Computed values

BaGaSi (space group P-6m2) by r²SCAN+rVV10 → formation energy per atom -0.6 eV per atom
BaAl$_2$S$_4$ (space group Ama2) by r²SCAN+rVV10 → formation energy per atom -1.7 eV per atom
CsBO2 (space group Cmc21) by hybrid DFT (HSE06) → theoretical minimum direct band gap 5.57 eV
CsBaPoF (space group P4/nmm) by DFT (r2SCAN) → magnetization M 0.0 μB/atom